Simulation summary

Ru3Mo3Ni2 (P4mm) | hybrid DFT (HSE06) | theoretical band gap 0.00 eV
δ-TaN | PBEsol+SOC (remark: doubtful) | mean Fermi velocity 9.410 10⁵ m/s
Ag3TeSe4 (Cmmm) | DFT-LDA (remark: doubtful) | density of states within about 0.4 eV of the Fermi level 0.460 states/eV per atom
NiAu2 (Cmmm) | DFT (PBEsol) (remark: doubtful: two programs disagree under PBEsol) | density of states within about 0.2 eV of the Fermi level 0.978 states/eV per atom
Ta8Te3 (R-3m) | rev-vdW-DF2 | theoretical band gap 0.00 eV
Cd4MnS4Se (I-4), spins alternating (101) planes | hybrid DFT (HSE06) | theoretical band gap 2.15 eV
GeSe2 (Fdd2), (100) in-plane biaxial strain of -1.2% | DFT (r2SCAN) | energy relative to the unstrained cell 1.079 meV/atom | mean in-plane stress, positive in tension -0.385 GPa
Sc2VPO8 (I-4m2), external pressure of 6 GPa | vdW-DF3-opt2 | hole mass (harmonic mean over directions) 4.932 m_e
Ag2ZnSiO4 (I-4) | hybrid DFT (HSE06) | theoretical smallest direct gap 2.524 eV | median energy of the optical transitions 10.21 eV
AuTePSe (R3m) | DFT (r2SCAN) | formation energy 0.18 eV/atom
RuRh4Ni (Amm2) | DFT (PBEsol) | formation energy 0.05 eV/atom
Cu3AsSe4 (P-43m) | vdW-DF-C09 (remark: without LO-TO splitting) | highest zone-center phonon 226 cm-1
C4H12F4O2Se2Sn2 (P-1), external pressure of 0.5 GPa | rVV10 | electron effective mass 1.24 m_e
MnIr3Al2 (P-3m1), external pressure of 5 GPa | DFT (PBEsol) | volume 13.2 Å³/atom
ordered In0.5Ga0.25Al0.25N (Amm2) | AK13 | median energy of the optical transitions 7.226 eV
Mo2ReSnS8 (Amm2) | rVV10 | lattice constant a 12.09 Å | lattice constant b 6.719 Å | lattice constant c 11.73 Å | density 5.250 g/cm³ | mean distance to the nearest neighbour 2.456 Å